| Crystal | Space group | Case | Functional | Remark | Result |
|---|---|---|---|---|---|
| (100) Pt5W surface | #65 | thickness t = 3.9 Å | HSE | - | work function 5.43 eV |
| TbPo | Fm-3m | - | r2SCAN+SOC | - | total magnetic moment per atom 2.87 μB/atom |
| YNaK2Cl6 | #148 | - | r²SCAN | doubtful | mh* (harmonic average over directions) 1.314 m_e |
| (11-20) Al3InAs3Sb surface | #156 | thickness t = 8.3 Å | GGA-PBEsol | - | computed min. direct gap 1.355 eV |
| hexagonal CrSi2 | - | point defect Zn_{Si}, 1 out of 18 | BEEF-vdW | doubtful: the moment doesn't fit the electron count, so bands are partly filled on this k-mesh | total magnetization of the cell 1.19 μB; maximum spin magnetic moment on a single atom 0.239 μB |
| CaMg6Y2 | P-31m | neutral Ca vacancy, 54-atom cell, from the pure elements | OFR2 | doubtful: it includes the strain energy of another functional's geometry | defect formation enthalpy ΔHf 1.37 eV |
| Ga3PSb2 | #156 | point defect Ge_{Ga} (next to 1 P and 3 Sb), 16.7% Ge doping | WC | - | mean density of states in a window of roughly ±0.4 eV centred on EF 0.236 states/eV per atom |
| (110) Mn2WSi surface | #225 | thickness t = 8.1 Å | WC | doubtful: it includes the strain energy of another functional's geometry | γ_surf 3.05 J/m^2 |